DFT results

Compound, Symmetry, Case, Theory, Remark, Result
bixbyite In2O3, Ia-3, substitutional Mo impurity at the In site next to the F interstitial, DFT-r2SCAN, F_i can rearrange into a lower defect, Eb (positive if bound) for Mo_In²⁺ + F_i⁻ -> (Mo_In-F_i)⁺ 0.97 eV; Eb (positive if bound) for Mo_In⁺ + F_i⁻ -> (Mo_In-F_i)⁰ 0.69 eV
monoclinic indium gallium zinc oxide InGaZnO4, P2/m, "substitutional Hf impurity at the In site next to the H interstitial, modeled as an ordered alloy", PBE0, -, Eb (positive if bound) for Hf_In⁺ + H_i⁺ -> (Hf_In-H_i)²⁺ -0.04 eV
monoclinic HfO2, -, substitutional S impurity at the O site next to a substitutional Si impurity at the Hf site, DFT-HSE06, some electrons of S_O–Si_Hf(-2) may be the host's own; some electrons of Si_Hf(-2) may be the host's own; a level of S_O–Si_Hf may be missing, Eb (positive if bound) for EF at the CBM 0.93 eV
zinc blende GaAs, -, substitutional N impurity at the As site next to a substitutional Te impurity at the As site, DFT-HSE06, -, Eb (positive if bound) for EF at the VBM 0.07 eV; Eb (positive if bound) for EF at midgap 0.07 eV; Eb (positive if bound) for EF at the CBM 0.07 eV; Eb (positive if bound) for neutral pair from neutral constituents 0.07 eV
B4 ZnO, -, substitutional Ga impurity at the Zn site next to a substitutional Si impurity at the Zn site, PBE0, -, Eb (positive if bound) for Ga_Zn⁺ + Si_Zn²⁺ -> (Ga_Zn-Si_Zn)³⁺ -1.10 eV
HfZrO4, Pc, "vacancy of Hf next to interstitial H, an ordered alloy", DFT-HSE06, the host may rearrange around v_Hf–H_i(0); the host may rearrange around v_Hf(-1); v_Hf can rearrange into a lower defect, Eb (positive if bound) for Va_Hf⁻ + H_i⁺ -> (Va_Hf-H_i)⁰ 1.48 eV
4H-SiC, P63mc, C on Si's site next to Si on C's site, DFT-r2SCAN, -, Eb (positive if bound) for C_Si⁰ + Si_C⁺ -> (C_Si-Si_C)⁺ 2.36 eV; Eb (positive if bound) for C_Si⁰ + Si_C⁰ -> (C_Si-Si_C)⁰ 2.31 eV
alpha-Al2O3, -, substitutional C impurity at the Al site next to a substitutional Y impurity at the Al site, DFT-HSE06, C_Al–Y_Al(-3) can rearrange into a lower defect; C_Al–Y_Al(-3) is lower with its parts further apart; C_Al–Y_Al(-3) has rearranged away from the named sites; the host may rearrange around C_Al(-3), Eb (positive if bound) for C_Al³⁻ + Y_Al⁰ -> (C_Al-Y_Al)³⁻ 0.70 eV
wurtzite AlN, P63mc, Ga on Al's site next to Li on Al's site, PBE0, -, Eb (positive if bound) for Ga_Al⁰ + Li_Al⁺ -> (Ga_Al-Li_Al)⁺ 0.00 eV; Eb (positive if bound) for Ga_Al⁰ + Li_Al⁰ -> (Ga_Al-Li_Al)⁰ 0.02 eV; Eb (positive if bound) for Ga_Al⁰ + Li_Al⁻ -> (Ga_Al-Li_Al)⁻ 0.00 eV; Eb (positive if bound) for Ga_Al⁰ + Li_Al²⁻ -> (Ga_Al-Li_Al)²⁻ -0.01 eV
beta-Ga2O3, -, substitutional Ti impurity at the Ga site next to the H interstitial, PBE0, -, Eb (positive if bound) for Ti_Ga⁺ + H_i⁺ -> (Ti_Ga-H_i)²⁺ -0.36 eV; Eb (positive if bound) for Ti_Ga⁰ + H_i⁺ -> (Ti_Ga-H_i)⁺ 0.03 eV
monoclinic ZrO2, -, substitutional La impurity at the Zr site next to the H interstitial, DFT-r2SCAN, -, Eb (positive if bound) for La_Zr⁰ + H_i⁺ -> (La_Zr-H_i)⁺ 0.17 eV; Eb (positive if bound) for La_Zr⁻ + H_i⁺ -> (La_Zr-H_i)⁰ 0.36 eV; Eb (positive if bound) for La_Zr⁻ + H_i⁻ -> (La_Zr-H_i)²⁻ 0.18 eV
α-GaN, -, substitutional Li impurity at the Ga site next to a substitutional Li impurity at the Ga site, DFT-r2SCAN, Li_Ga–Li_Ga(-4) may not be converged, Eb (positive if bound) for Li_Ga²⁻ + Li_Ga²⁻ -> (Li_Ga-Li_Ga)⁴⁻ -1.96 eV
diamond (C), -, Be on a lattice site next to Sn on a lattice site, DFT-HSE06, -, Eb (positive if bound) for EF at the VBM 6.06 eV; Eb (positive if bound) for EF at midgap 3.70 eV; Eb (positive if bound) for EF at the CBM -1.15 eV; Eb (positive if bound) for neutral pair from neutral constituents 5.70 eV
orthorhombic Si2N2O, Cmc21, N-on-O antisite next to a vacant O site, DFT-HSE06, -, Eb (positive if bound) for EF at the VBM -0.23 eV; Eb (positive if bound) for EF at midgap 0.04 eV; Eb (positive if bound) for EF at the CBM -0.80 eV; Eb (positive if bound) for neutral pair from neutral constituents 0.01 eV
rutile SnO2, -, substitutional F impurity at the O site next to a vacant Sn site, DFT-r2SCAN, the host may rearrange around F_O–v_Sn(+1); F_O–v_Sn can rearrange into a lower defect; v_Sn(0) can rearrange into a lower defect; the host may rearrange around v_Sn(0); v_Sn can rearrange into a lower defect, Eb (positive if bound) for F_O⁺ + Va_Sn⁰ -> (F_O-Va_Sn)⁺ 1.49 eV
h-BN, P63/mmc, Al on B's site next to C on B's site, DFT-HSE06, -, Eb (positive if bound) for Al_B⁰ + C_B⁺ -> (Al_B-C_B)⁺ 0.43 eV; Eb (positive if bound) for Al_B⁰ + C_B⁰ -> (Al_B-C_B)⁰ 0.17 eV; Eb (positive if bound) for Al_B⁻ + C_B⁰ -> (Al_B-C_B)⁻ 0.60 eV
α-quartz SiO2, P3221, substitutional B impurity at the Si site next to a substitutional Mg impurity at the Si site, DFT-r2SCAN, B_Si–Mg_Si(-3) may not be converged, Eb (positive if bound) for B_Si⁻ + Mg_Si²⁻ -> (B_Si-Mg_Si)³⁻ -2.03 eV
diamond cubic Si, Fd-3m, Zn on a lattice site next to the C interstitial, DFT-HSE06, Zn_Si–C_i(0) can rearrange into a lower defect; Zn_Si–C_i(0) has rearranged away from the named sites; the host may rearrange around Zn_Si–C_i(0); Zn_Si–C_i can rearrange into a lower defect, Eb (positive if bound) for EF at midgap 1.48 eV; Eb (positive if bound) for neutral pair from neutral constituents 1.74 eV
zinc blende InP, F-43m, substitutional Zn impurity at the In site next to a vacant In site, DFT-HSE06, Zn_In–v_In can rearrange into a lower defect; v_In can rearrange into a lower defect, Eb (positive if bound) for EF at the CBM -0.75 eV